DFT results

When the reaction WF6 → WF5* + F* (opening one of the surface's Si-O bonds) on methylated amorphous SiO2 as a model for SiOCH, with 2.8 Si–CH3 nm⁻² and 1.4 OH nm⁻² (1.45 nm² of surface per supercell) is calculated with r2SCAN+rVV10 (remark: one patch of a glass that a learned potential made; the slab may have a lower form), the newly formed W-O bond length in the product is 1.84 Å and the newly formed F-Si bond length in the product is 1.58 Å. When Ce-substituted Pca2₁ Hf0.5Zr0.5O2, 6.25% of cation sites ((111) film with ε_xx = ε_yy = -2% in the film plane, one Hf15Zr15Ce2O64 SQS supercell, homogeneous reversal via space group Pbcm, O atoms traversing the cation planes) is calculated with r2SCAN+rVV10 (remark: not checked against measurements), the ΔE_sw (switching barrier) is 129.7 meV per formula unit, the energy of the switched state relative to the initial state, with the dopant sites unchanged is 5.8 meV per formula unit, the ½ΔP on switching, c-axis component is 66.4 μC cm⁻² and the projection of the spontaneous electric polarisation onto the film normal is 39.6 μC cm⁻². When gaseous MnI3 (name: manganese triiodide) is calculated with binary-encounter-Bethe (BEB) theory on Hartree-Fock orbitals with an ωB97M-V threshold (remark: not checked against measurements; its ionization threshold is unsure; Hartree-Fock's electronic state may differ from DFT's; spin-contaminated), the maximum of the total ionization cross section σ_ion(E) for electron collisions is 18.0 Å² and the electron energy E_max at peak ionization cross section is 56 eV. We ran r2SCAN+rVV10 on the reaction AsH3 → AsH2* + H* on amorphous HfO2 with 6.7×10¹⁴ OH/cm² (1.19 nm² of surface per supercell) (remark: one patch of a glass that a learned potential made) and found that its q_Bader of the reacting O atom at the transition state is -1.31 e, its q_Bader of the reacting Hf atom at the transition state is 2.65 e, its q_Bader of the reacting As atom at the transition state is 1.03 e and its q_Bader of the reacting H atom at the transition state is -0.45 e. We ran scalar-relativistic r2SCAN on a pair of neutral W and Re atoms in vacuum (zero of energy at infinitely separated atoms, lowest electronic state obtained) (remark: not checked against measurements) and found that its interatomic potential at 1 Å is 269.1 eV. When polar orthorhombic HfO2 whose cation sites are 6.25% La and 6.25% Gd, with 3.12% of the O sites vacant to compensate (unstressed, one Hf28La2Gd2O62 SQS, uniform polarization inversion, polar → tetragonal → reversed polar) is calculated with HSE06 on r2SCAN+rVV10 geometries (remark: includes an atom's hop to another site; 4f levels left out), the calculated VBM–CBM gap (at the transition state) is 5.51 eV. When the removal of one surface atom as GeCl2(g) on germanium (100) surface, initially bare with p(2×2) buckled dimers, after adsorption of 1.6 × 10¹⁴ HCl molecules/cm² (periodic surface cell, 1.28 nm² in area) is calculated with r2SCAN+rVV10 (remark: not checked against measurements; an upper bound), the ΔE_rem (minimum over sites found, any ligands supplied by the surface) is 3.96 eV. We ran ωB97M-V//ωB97X-D3(BJ) on the gas-phase dissociation GeMe(OH)3⁺ → Ge(OH)3 + CH3⁺ (remark: not checked against measurements) and found that its 0 K dissociation energy is 3.03 eV.